Calculated properties

[r²SCAN] rhombohedral BaO3Ti (R3m), Ba-site Sr (remark: this charge state isn't settled): distance from the Sr atom to its nearest neighbour, O (charge +2) = 2.51 Å, displacement of the Sr atom from the lattice site (charge +2) = 0.16 Å